Computed values

crystal, space group, system, method, remark, average electron effective mass [m₀]
Hf3ZrO8, P-4m2, +1% biaxial strain in the (100) plane, DFT (r2SCAN), -, 1.12
Ca₂H₃PO₆, "P6̄2m, #189", +3.6% [0001] uniaxial strain, DFT (LDA), -, 0.48
calcium titanium oxide CaTiO₃, "Pm3̄m, #221", keeping the CaZrO₃ lattice, DFT-PBE, doubtful, 0.68
GeTiO₄, "P312, #149", ε_biax = +1% in the (0001) plane, AM05, -, 1.70
rock-salt MgS, "Fm3̄m, #225", ε_biax = -2% in the (001) plane, GLLB-SC, -, 0.39
SnPtS₂Se₂, -, "2D sheet, ΔL/L0 = +2% along the in-plane direction orthogonal to a shortest lattice vector, other dimensions clamped", DFT (r2SCAN), -, 0.47
BaZnAsF, P4/nmm, on the lattice of BaZnPF, DFT-PBE, -, 0.22
Li₂PbMgP₂O₈, "P3̄, #147", -, DFT-PBE, doubtful, 0.72
gallium lutetium oxide Ga₃LuO₆, "Cm, #8", -, PBE+D3(BJ), -, 0.29
lithium manganese vanadium oxide Li₂MnV₃O₈, "R3m, #160", -, revTPSS, -, 1.89
In₂ClBr, "P4/mmm, #123", -, WC, doubtful, 0.17
barium strontium tantalum oxide Ba₃SrTa₂O₉, "P3̄m1, #164", "under biaxial strain of +1.6% in the (112̄0) plane, other dimensions fixed", DFT (r2SCAN), -, 0.77
strontium hafnium titanium oxide Sr₃HfTi₂O₉, "P4/mmm, #123", ε_biax = +0.5% in the (100) plane, DFT (r2SCAN), -, 0.68
Sr₃SiSe, "P3m1, #156", P = 1 GPa, PBE+D3(BJ), -, 0.33
Ge₂SnTiO₆, "P4mm, #99", -, DFT-PBE, -, 0.48
W₂S₃Se, "P3m1, #156", -, GFN1-xTB (tight binding), -, 0.60
tungsten molybdenum oxide WMoO₄, "Cm, #8", P = 3 GPa, PBE+D3(BJ), doubtful, 0.65
W₂Mo₂SSe₇, "Pm, #6", "under biaxial strain of +4.5% in the (001) plane, other dimensions fixed", PBE+D3(BJ), -, 0.55
ZrGeO₄, "P4̄m2, #115", -, DFT (LDA), -, 0.25
In₂Al₂As₃Sb, "Pm, #6", -, DFT (r2SCAN), -, 0.07
1T-HfS₂, "P3̄m1, #164", shear strain of +2.25% between the [11̄00] and [0001] directions, DFT (LDA), doubtful, 0.52
HgCdSnSe₂S₂, "C2, #5", -, DFT-PBEsol, -, 0.12
lead hafnium zirconium sulfide Pb₃HfZr₂S₉, "P3m1, #156", -, DFT (LDA), -, 3.86
indium gallium aluminum nitride InGaAl₂N₄, "Pm, #6", ε_biax = +2.4% in the (010) plane, DFT-PBE, -, 0.18
Li4PCl, R-3m, +1% biaxial strain in the (0001) plane, DFT-PBEsol, -, 0.31
ZnSiSe₃, "Cm, #8", P = 1.5 GPa, optB88-vdW, doubtful, 1.01
gallium aluminum oxide GaAlO₃, "R3, #146", -, AM05, -, 0.31
lithium hafnium oxide Li₈HfO₆, "R3̄, #148", -, DFT-PBE, doubtful, 1.53
hafnium titanium oxide HfTiO₄, "C2/m, #12", ε_biax = -0.8% in the (001) plane, DFT-PBEsol, -, 0.79
lanthanum scandium tantalum sulfide LaScTa₂S₈, "Cm, #8", -, DFT-PBE, doubtful, 0.63
CaGaGeH, P3m1, -, DFT (r2SCAN), -, 0.27
Sn₄S₅Se₃, "Pm, #6", -, PBE+D3(BJ), doubtful, 0.33